rhombohedral Al8 Pt6 Si1 (R-3, #148); HSE06; formation energy: -1.1 eV per atom
tetragonal Ce1 Ge3 Ir1 (I4mm, #107); SevenNet-0 (machine-learned potential); formation energy: -0.7 eV per atom
Cu2ZnGeS2Se2 (C2); LDA (remark: doubtful: it includes the strain energy of another functional's geometry); formation energy: -0.4 eV per atom
rhombohedral Al4 Co2 Cu1 (R-3m, #166); LDA; formation energy: -0.5 eV per atom